Computed values

We ran r²SCAN molecular dynamics on one impact of a neutral 25 eV Ar atom on α-quartz SiO2(0001) with 9.7 geminal silanols per nm², after adding 2.8 HCl per nm² (incident along the normal, aimed at a point 0.1 Å from the highest Si atom, on a line that passes 1.83 Å from H 1.2 Å above the top and 1.46 Å from H 0.7 Å above the top, slab at 0 K) (remark: the total energy wasn't well conserved; one trajectory, not a mean) and found that its greatest recoil energy of any of the slab's Si atoms is 2.90 eV, its greatest recoil energy of any of the slab's O atoms is 7.00 eV, its greatest recoil energy of any of the slab's H atoms is 1.10 eV and its greatest recoil energy of any of the slab's Cl atoms is 0.44 eV.